First-principles data

Crystal	Space group	expt.	Functional	Lattice constant a [angstrom]	Cell length c [angstrom]	Mass per unit volume [g/cc]	Mean nearest-neighbor separation [angstrom]	Average nearest-neighbor distance around Ru (CN = 6) [angstrom]
tetragonal SrRuO₃	#140	SrRuO3 (orthorhombic perovskite, Pnma): density 6518 kg/m³	DFT (PBE)	5.559	8.046	6.322	2.116	2.004